Calculated properties

HSE06 ΔSCF on r²SCAN geometries run on amorphous indium-gallium oxide (1:1 In:Ga), O atom (of a hydroxyl; neighbours In at 2.18 Å (which has 6 O), In at 2.24 Å (6 O), In at 2.61 Å (5 O); H at 0.975 Å; 0.97 Å from the defect) at interstitial H (charge -1; as a hydroxyl; nearest metals In at 2.4 Å, In at 2.5 Å, Ga at 2.8 Å, In at 2.9 Å and In at 3.0 Å) (remark: a learned potential made the glass; it may ionize in a larger cell; metals trap two of the electrons, and in HSE06 such forms are almost never as stable as charge +1; includes a lasting rearrangement of the glass; without the cell's charged background, about 0.2 eV higher per unit of positive charge) finished: oxygen 1s core-level binding energy minus its mean value in the film without defects = 0.72 eV
PBEsol ΔSCF on r²SCAN+rVV10 geometries run on bare NiSi(010), in the setting Pnma, whose b is the shortest axis, surface Si atom (bonded to 4 Ni and Si, and to C of the adsorbate; 0.1 Å above the adsorbate-free surface's top heavy atom; one of 2 alike) beside intact adsorbed pyridine, coverage 0.89 per nm² (remark: its lab check passed, but had no case like this; the thin slab distorts; the surface is metastable, as it has a lower form) finished: EB(Si 2p3/2) (EF = 0, calibrated to one experimental line) = 99.62 eV, EB(Si 2p3/2) − EB(substrate Si 2p3/2) = -0.14 eV
ωB97M-V//ωB97X-D3(BJ) run on gas-phase dissociative ionization e⁻ + Zr(MeCp)Me(OMe) → Zr(MeCp)(OMe) + CH3⁺ + 2 e⁻ (remark: not checked against measurements) finished: Eth (thermochemical, 0 K) = 12.83 eV
HSE06 on r²SCAN+rVV10 geometries run on BaTiO3 perovskite with 1 Ti on Ba sites and 1 barium vacancy per 8 f.u., lowest arrangement found, stress-free, space group Pm (remark: not checked against measurements) finished: calculated energy band gap = 3.2 eV
RPBE//r²SCAN+rVV10 run on otherwise Cl-terminated Si(001)-(2×1), reaction C2H4(g) → C2H4* (addition to dangling bonds; one C atom bonds to each site) at the two atoms of one dimer (bare Si and bare Si), 2.36 nm² cell (remark: not checked against measurements) finished: reactant Ead (negative for exothermic adsorption) = -0.23 eV, final-state energy referenced to the separated reactants = -1.80 eV
r²SCAN+rVV10 run on isolated MgO(110) slab of 10 cation planes built from the B1 (Fm-3m) phase, 2×2 cell, with 2 HCl taken up on each face per 50 Å² cell (remark: not checked against measurements) finished: surface stress f along the 5.92 Å cell axis (f > 0 for tension) = -3.44 N/m, surface stress perpendicular to the 5.92 Å cell edge (tensile positive) = 0.55 N/m, magnitude of the surface stress fxy (x along the 5.92 Å cell edge) = 0.00 N/m
HSE06 run on zincblende aluminium antimonide, As_Al defect finished: lowest stable net charge = 0.00 e
r²SCAN+rVV10//rev-vdW-DF2 run on elementary step cyclo[CCCH2CH2CHCHCHCH2]* → cyclo[CCCH2CHCHCHCHCH2]* + H* on the Al/Ir-terminated IrAl(110) surface (remark: the same calculation in rev-vdW-DF2 missed its lab check) finished: transition-state energy relative to the adsorbed reactant = 0.82 eV
r²SCAN+rVV10 run on amorphous Al2O3 with 7.2 OH per nm², carrying the product of Mo(cht)(CO)3 → Mo(cht)(CO)2* + CO, H2 adsorbed, 1.11 nm² cell (remark: one patch of a glass that a learned potential made; the slab has a lower form) finished: change in the surface-normal dipole moment per cell on adsorption, positive if its positive end is on the vacuum side = 0.00 e Å, zero-point energy correction to the adsorption energy = 0.07 eV, harmonic adsorption entropy at 250 °C and 1 bar = -82 J/(mol K)
transition-state theory on rev-vdW-DF2//r²SCAN+rVV10 run on methylated amorphous SiO2 (a model of SiOCH), with 2.8 Si-CH3 and 1.4 OH per nm², reaction O-[C10H23Si]* + Ru(EtCp)2 → O-Ru(EtCp)* + [C10H23Si]EtCp (Ru(EtCp)2 = bis(ethylcyclopentadienyl)ruthenium) at a full inhibitor layer of (dimethylamino)dimethyl(octyl)silane (bound by SiMe2(nOct)(NMe2) + H* → SiC10H23* + C2H7N; 0.7 per nm²), 1.45 nm² cell, gas at 10 Pa (remark: not checked against measurements; a higher saddle may lie on the way; from a constrained structure, not a true saddle; one patch of a glass that a learned potential made; the slab may have a lower form; with estimated vibrations) finished: lg(k/s⁻¹) for the reaction starting from the adsorbed state, 250 °C = -19.6
HSE06 run on Te_S defect in a free-standing 1T-PtS2 monolayer (remark: such values missed their lab check) finished: (+/0) defect level above the top of the valence band = -0.16 eV, (+/0) defect level below the bottom of the conduction band = 2.85 eV, ε(+1/0) − E_vac = -7.18 eV
r²SCAN+rVV10 run on AlMe2Cl adsorbed on bare monoclinic WO3(001), coverage 0.92 per nm², intact (remark: not checked against measurements; counts from the monomer, though the vapour can be largely dimers; at best metastable, as a reacted form is lower in r2SCAN+rVV10) finished: ΔE_ads (negative means binding) = -1.79 eV
B3LYP-D4/C-PCM run on aqueous-phase rupture of the Si–O linkage in Si(OSiH3)2F-OSiH3, a cluster mimicking SiO2, by a pair of HF molecules, 3 further explicit waters, etchant at 1 mol/L, its parts already together, associative path (remark: this method missed its lab check) finished: ΔG at 25 °C from the lower to the upper of the two points defining the ωB97M-V barrier = 67.3 kJ/mol
rev-vdW-DF2 run on AlBrCl3 adsorbed on the Al-terminated Al3Ti(110) surface (remark: this method missed its lab check; some starts fell apart, so it may be short-lived) finished: formation energy relative to Al(s), HBr(g), HCl(g) and H2(g) = -5.84 eV
HSE06-D3(BJ) on r²SCAN+rVV10 geometries run on 0°-aligned BN bilayer undergoing interlayer slip from Ab-Bc to Ab-Ca stacking, under a vertical pressure of 1 GPa, sites lettered from the bottom, anions in capitals (remark: not checked against measurements) finished: change in the electrostatic potential offset (upper vacuum plateau minus lower) = -271.9 mV, switchable out-of-plane polarization P_2D (half the absolute change in dipole per area) = 1.204 pC/m
HSE06 ΔSCF run on non-crystalline HfO2 layer over a non-crystalline In3GaZn2O8 underlayer, mean line of the regular Zn atoms inside the amorphous In3GaZn2O8 in a stack (remark: one small model of the interface) finished: EB(Zn 2p3/2) with respect to the VBM of a-In3GaZn2O8, calibrated with a single experimental peak = 1019.09 eV